First-principles data

[PBE0-D3(BJ)] gaseous PH2(SiH3): d(P-H), centre to ligand = 1.421 Å, d(P-Si), centre to ligand = 2.255 Å, IAO atomic charge at the P center = -0.13 e, Q_Bader of the central P = 0.43 e
[PBE0-D3(BJ)] gaseous PH2(iBu): d(P-H), centre to ligand = 1.419 Å, d(P-C), centre to ligand = 1.851 Å, IAO atomic charge at the P center = 0.17 e, Q_Bader of the central P = 1.49 e
[ωB97X-D3(BJ)] gaseous PHCl2⁻, doublet, anion of: dichlorophosphine: P–H distance = 1.408 Å, center-to-ligand P-Cl separation = 2.363 Å, Cl-P-Cl bond angle = 169 degrees, bond angle ∠(Cl–P–H) = 85 degrees